Calculated properties

Q: What does r²SCAN + SOC give for Ag1 Al1 Cd2 Se4 (I-42m)?
A: The intrinsic carrier concentration ni at T = 900 K is 1.8e+16 cm^-3.

Task: estimate the DFT-HSE06 result for TmCuGe (P63/mmc).
Answer: intrinsic carrier concentration ni at T = 300 K 9.4e+20 cm^-3, intrinsic carrier concentration ni at T = 600 K 9.9e+20 cm^-3 and intrinsic carrier concentration ni at T = 900 K 1.1e+21 cm^-3

Q: What does HSE06 + SOC give for Cu2CdGeSe2S2 (C2)?
A: The intrinsic carrier concentration ni at T = 600 K is 1.9e+14 cm^-3 and the intrinsic carrier concentration ni at T = 900 K is 2e+16 cm^-3.

Q: What does HSE06 + SOC give for GeP3 (germanium triphosphide) (R-3m)?
A: The intrinsic carrier concentration ni at T = 300 K is 3.4e+21 cm^-3, the intrinsic carrier concentration ni at T = 600 K is 3.4e+21 cm^-3 and the intrinsic carrier concentration ni at T = 900 K is 3.4e+21 cm^-3.

Q: What does r²SCAN + SOC give for Cu2HgSnSe2S2 (Fmm2) (remark: The undoped crystal's own electrons and holes change the coefficient by 10 μV/K or more up to 10¹⁹ per cm³ at 300 K, up to 10²⁰ at 600 K and up to 10²⁰ at 900 K, and the second set's often at heavier doping and lower temperature too. Those values, of which some even have their sign reversed, hang on the gap, and on giving electrons and holes the same relaxation time. r2SCAN usually makes a gap too narrow. HSE06 gives these bands a gap of 0.54 eV)?
A: The intrinsic carrier concentration ni at T = 300 K is 1.6e+18 cm^-3, the intrinsic carrier concentration ni at T = 600 K is 9e+18 cm^-3 and the intrinsic carrier concentration ni at T = 900 K is 2.5e+19 cm^-3.

Q: What does HSE06 + SOC give for Ag1 As3 Sn2 (Cc)?
A: The intrinsic carrier concentration ni at T = 300 K is 1.2e+18 cm^-3, the intrinsic carrier concentration ni at T = 600 K is 5.4e+18 cm^-3 and the intrinsic carrier concentration ni at T = 900 K is 1.5e+19 cm^-3.

Q: What does r²SCAN + SOC give for Ge1 Se3 Si1 (C2/m) (remark: The undoped crystal's own electrons and holes change the coefficient by 10 μV/K or more up to 10¹⁸ per cm³ at 900 K, and the second set's often at heavier doping and lower temperature too. Those values hang on the gap, and on giving electrons and holes the same relaxation time. r2SCAN usually makes a gap too narrow. HSE06 gives these bands a gap of 1.55 eV)?
A: The intrinsic carrier concentration ni at T = 600 K is 2.2e+15 cm^-3 and the intrinsic carrier concentration ni at T = 900 K is 1.4e+17 cm^-3.

Task: estimate the r²SCAN + SOC result for As2 Ge3 Te6 (R-3m) (remark: The undoped crystal's own electrons and holes change the coefficient by 10 μV/K or more up to 10¹⁸ per cm³ at 300 K, up to 10¹⁹ at 600 K and up to 10²⁰ at 900 K, and the second set's often at heavier doping and lower temperature too. Those values hang on the gap, and on giving electrons and holes the same relaxation time. r2SCAN usually makes a gap too narrow).
Answer: intrinsic carrier concentration ni at T = 300 K 7.2e+17 cm^-3, intrinsic carrier concentration ni at T = 600 K 1.2e+19 cm^-3 and intrinsic carrier concentration ni at T = 900 K 5.1e+19 cm^-3

Q: What does r²SCAN + SOC give for Ca1 Cu2 S2 (P-3m1)?
A: The intrinsic carrier concentration ni at T = 900 K is 2.5e+15 cm^-3.

Q: What does r²SCAN + SOC give for Hf2 Pt4 Sb4 Zr1 (I-42m) (remark: The undoped crystal's own electrons and holes change the coefficient by 10 μV/K or more up to 10¹⁸ per cm³ at 900 K, and the second set's often at heavier doping and lower temperature too. Those values hang on the gap, and on giving electrons and holes the same relaxation time. HSE06 gives these bands a gap of 1.33 eV)?
A: The intrinsic carrier concentration ni at T = 600 K is 1.7e+15 cm^-3 and the intrinsic carrier concentration ni at T = 900 K is 1.7e+17 cm^-3.

Q: What does r²SCAN + SOC give for BiCuW2O8 (P-1) (remark: The undoped crystal's own electrons and holes change the coefficient by 10 μV/K or more up to 10¹⁸ per cm³ at 600 K and up to 10¹⁹ at 900 K, and the second set's often at heavier doping and lower temperature too. Those values, of which some even have their sign reversed, hang on the gap, and on giving electrons and holes the same relaxation time. r2SCAN usually makes a gap too narrow. HSE06 gives these bands a gap of 1.81 eV; The holes are so heavy that they may hop rather than move in bands, which the calculation assumes)?
A: The intrinsic carrier concentration ni at T = 600 K is 7.5e+16 cm^-3 and the intrinsic carrier concentration ni at T = 900 K is 2.9e+18 cm^-3.

Task: estimate the r²SCAN + SOC result for perovskite strontium tantalum oxynitride (I4/mcm) (remark: The undoped crystal's own electrons and holes change the coefficient by 10 μV/K or more up to 10¹⁸ per cm³ at 900 K, and the second set's often at heavier doping and lower temperature too. Those values hang on the gap, and on giving electrons and holes the same relaxation time. r2SCAN usually makes a gap too narrow. HSE06 gives these bands a gap of 1.94 eV).
Answer: intrinsic carrier concentration ni at T = 600 K 1.3e+15 cm^-3 and intrinsic carrier concentration ni at T = 900 K 1.1e+17 cm^-3

Task: estimate the HSE06 + SOC result for P3 Sc1 Zn3 (P6_3/mmc).
Answer: intrinsic carrier concentration ni at T = 600 K 8.3e+16 cm^-3 and intrinsic carrier concentration ni at T = 900 K 1.7e+18 cm^-3

Q: What does r²SCAN + SOC give for hexagonal tungstia (P6_3/mcm)?
A: The intrinsic carrier concentration ni at T = 900 K is 2.1e+16 cm^-3.

Q: What does r²SCAN + SOC give for ordered ZnSe0.75S0.25 (R3m)?
A: The intrinsic carrier concentration ni at T = 900 K is 3e+14 cm^-3.

Q: What does r²SCAN + SOC give for Co1 Ge1 Ta1 (Pnma) (remark: The undoped crystal's own electrons and holes change the coefficient by 10 μV/K or more up to 10²¹ per cm³ at 300 K, up to 10²¹ at 600 K and up to 10²¹ at 900 K, and the second set's often at heavier doping and lower temperature too. Those values, of which some even have their sign reversed, hang on the overlap, and on giving electrons and holes the same relaxation time. HSE06 gives these bands no gap)?
A: The intrinsic carrier concentration ni at T = 300 K is 4.7e+20 cm^-3, the intrinsic carrier concentration ni at T = 600 K is 7.3e+20 cm^-3 and the intrinsic carrier concentration ni at T = 900 K is 1.2e+21 cm^-3.

Q: What does r²SCAN + SOC give for half-Heusler ScRhTe (remark: The undoped crystal's own electrons and holes change the coefficient by 10 μV/K or more up to 10¹⁹ per cm³ at 900 K, and the second set's often at heavier doping and lower temperature too. Those values hang on the gap, and on giving electrons and holes the same relaxation time. r2SCAN usually makes a gap too narrow. HSE06 gives these bands a gap of 0.91 eV)?
A: The intrinsic carrier concentration ni at T = 600 K is 5.2e+16 cm^-3 and the intrinsic carrier concentration ni at T = 900 K is 1.4e+18 cm^-3.

Q: What does HSE06 + SOC give for Be1 Cu2 Si1 Te4 (I-42m)?
A: The intrinsic carrier concentration ni at T = 300 K is 2.5e+13 cm^-3, the intrinsic carrier concentration ni at T = 600 K is 4.2e+16 cm^-3 and the intrinsic carrier concentration ni at T = 900 K is 7.7e+17 cm^-3.

Q: What does HSE06 + SOC give for Bi2O2S (Pnnm)?
A: The intrinsic carrier concentration ni at T = 900 K is 3.4e+16 cm^-3.

Q: What does r²SCAN + SOC give for Ag1 Bi2 Cl1 S3 (P2_1/m) (remark: The undoped crystal's own electrons and holes change the coefficient by 10 μV/K or more up to 10¹⁸ per cm³ at 600 K and up to 10¹⁹ at 900 K, and the second set's often at heavier doping and lower temperature too. Those values hang on the gap, and on giving electrons and holes the same relaxation time. r2SCAN usually makes a gap too narrow. HSE06 gives these bands a gap of 1.16 eV)?
A: The intrinsic carrier concentration ni at T = 600 K is 7.2e+16 cm^-3 and the intrinsic carrier concentration ni at T = 900 K is 1.8e+18 cm^-3.

Task: estimate the HSE06 + SOC result for Ag3 O1 (P-31m).
Answer: intrinsic carrier concentration ni at T = 300 K 1.5e+19 cm^-3, intrinsic carrier concentration ni at T = 600 K 5.1e+19 cm^-3 and intrinsic carrier concentration ni at T = 900 K 1e+20 cm^-3

Task: estimate the HSE06 + SOC result for Bi1 Ru1 Se1 (P2_1/c).
Answer: intrinsic carrier concentration ni at T = 600 K 3.9e+16 cm^-3 and intrinsic carrier concentration ni at T = 900 K 1.3e+18 cm^-3

Task: estimate the r²SCAN + SOC result for Cu1 P1 S3 (P4_2/mnm) (remark: The undoped crystal's own electrons and holes change the coefficient by 10 μV/K or more up to 10¹⁸ per cm³ at 900 K, and the second set's often at heavier doping and lower temperature too. Those values hang on the gap, and on giving electrons and holes the same relaxation time. r2SCAN usually makes a gap too narrow. HSE06 gives these bands a gap of 2.23 eV).
Answer: intrinsic carrier concentration ni at T = 900 K 1.6e+17 cm^-3

Task: estimate the r²SCAN + SOC result for Ba3 Cr1 O6 (Cmc2_1) (remark: The undoped crystal's own electrons and holes change the coefficient by 10 μV/K or more up to 10¹⁸ per cm³ at 600 K and up to 10¹⁹ at 900 K, and the second set's often at heavier doping and lower temperature too. Those values hang on the gap, and on giving electrons and holes the same relaxation time. r2SCAN usually makes a gap too narrow. HSE06 gives these bands a gap of 1.86 eV).
Answer: intrinsic carrier concentration ni at T = 600 K 2.4e+17 cm^-3 and intrinsic carrier concentration ni at T = 900 K 7.4e+18 cm^-3

Q: What does HSE06 + SOC give for HgIn2Se4 (mercury indium selenide) (I-4)?
A: The intrinsic carrier concentration ni at T = 900 K is 5.4e+15 cm^-3.

Q: What does HSE06 + SOC give for calcium-intercalated graphite (CaC6)?
A: The intrinsic carrier concentration ni at T = 300 K is 8.1e+21 cm^-3, the intrinsic carrier concentration ni at T = 600 K is 8.1e+21 cm^-3 and the intrinsic carrier concentration ni at T = 900 K is 8.2e+21 cm^-3.

Task: estimate the r²SCAN + SOC result for As2 Cu9 S12 Sb1 (I-42m) (remark: The undoped crystal's own electrons and holes change the coefficient by 10 μV/K or more up to 10²⁰ per cm³ at 300 K, up to 10²⁰ at 600 K and up to 10²¹ at 900 K, and the second set's often at heavier doping and lower temperature too. Those values hang on the overlap, and on giving electrons and holes the same relaxation time. r2SCAN can close a real gap. HSE06 gives these bands a gap of 0.62 eV).
Answer: intrinsic carrier concentration ni at T = 300 K 6.3e+19 cm^-3, intrinsic carrier concentration ni at T = 600 K 1.3e+20 cm^-3 and intrinsic carrier concentration ni at T = 900 K 2.4e+20 cm^-3

Q: What does r²SCAN + SOC give for Au4 P10 Sn1 (R3m) (remark: The undoped crystal's own electrons and holes change the coefficient by 10 μV/K or more up to 10²⁰ per cm³ at 300 K, up to 10²⁰ at 600 K and up to 10²¹ at 900 K, and the second set's often at heavier doping and lower temperature too. Those values, of which some even have their sign reversed, hang on the overlap, and on giving electrons and holes the same relaxation time. r2SCAN can close a real gap. HSE06 gives these bands no gap)?
A: The intrinsic carrier concentration ni at T = 300 K is 1e+20 cm^-3, the intrinsic carrier concentration ni at T = 600 K is 1.1e+20 cm^-3 and the intrinsic carrier concentration ni at T = 900 K is 1.3e+20 cm^-3.

Q: What does r²SCAN + SOC give for Ga1 Li1 O8 Rh4 (F-43m) (remark: The undoped crystal's own electrons and holes change the coefficient by 10 μV/K or more up to 10¹⁹ per cm³ at 900 K, and the second set's often at heavier doping and lower temperature too. Those values, of which some even have their sign reversed, hang on the gap, and on giving electrons and holes the same relaxation time. r2SCAN usually makes a gap too narrow. HSE06 gives these bands a gap of 2.67 eV; The holes are so heavy that they may hop rather than move in bands, which the calculation assumes)?
A: The intrinsic carrier concentration ni at T = 900 K is 4.8e+17 cm^-3.

Task: estimate the r²SCAN + SOC result for BaBiSe2F (P4/nmm) (remark: The undoped crystal's own electrons and holes change the coefficient by 10 μV/K or more up to 10¹⁹ per cm³ at 600 K and up to 10²⁰ at 900 K, and the second set's often at heavier doping and lower temperature too. Those values, of which some even have their sign reversed, hang on the gap, and on giving electrons and holes the same relaxation time. r2SCAN usually makes a gap too narrow. HSE06 gives these bands a gap of 0.54 eV).
Answer: intrinsic carrier concentration ni at T = 300 K 1.8e+16 cm^-3, intrinsic carrier concentration ni at T = 600 K 2.7e+18 cm^-3 and intrinsic carrier concentration ni at T = 900 K 1.9e+19 cm^-3

Task: estimate the r²SCAN + SOC result for BaAuGa (P213) (remark: The undoped crystal's own electrons and holes change the coefficient by 10 μV/K or more up to 10²¹ per cm³ at 300 K, up to 10²¹ at 600 K and up to 10²¹ at 900 K, and the second set's often at heavier doping and lower temperature too. Those values hang on the overlap, and on giving electrons and holes the same relaxation time. r2SCAN can close a real gap. HSE06 gives these bands no gap).
Answer: intrinsic carrier concentration ni at T = 300 K 6.9e+20 cm^-3, intrinsic carrier concentration ni at T = 600 K 7.4e+20 cm^-3 and intrinsic carrier concentration ni at T = 900 K 8.3e+20 cm^-3

Q: What does r²SCAN + SOC give for Ca1 La1 N1 O1 (P4/mmm) (remark: The undoped crystal's own electrons and holes change the coefficient by 10 μV/K or more up to 10¹⁹ per cm³ at 600 K and up to 10²⁰ at 900 K, and the second set's often at heavier doping and lower temperature too. Those values, of which some even have their sign reversed, hang on the gap, and on giving electrons and holes the same relaxation time. r2SCAN usually makes a gap too narrow. HSE06 gives these bands a gap of 0.90 eV)?
A: The intrinsic carrier concentration ni at T = 300 K is 4.3e+16 cm^-3, the intrinsic carrier concentration ni at T = 600 K is 2.3e+18 cm^-3 and the intrinsic carrier concentration ni at T = 900 K is 1.2e+19 cm^-3.